DFT results

calcium lanthanum hydride (Ca3LaH9) (P3m1)
functional: r2SCAN
shear modulus: 35 GPa
Young modulus: 85 GPa